DFT results

| formula | symmetry | system | functional | result |
|---|---|---|---|---|
| Sc2InN3 | I4/mmm | - | SevenNet-l3i5 (machine-learned potential) | compression modulus 185 GPa |
| C15 MgCu2 | - | under biaxial strain of -0.75% in the (111) plane | PBEsol | D(E) averaged from about 0.2 eV below to about 0.2 eV above EF 0.406 states/eV per atom; ΔE vs. the undeformed cell 1.086 meV per atom; mean biaxial stress (tension positive) -1.537 GPa |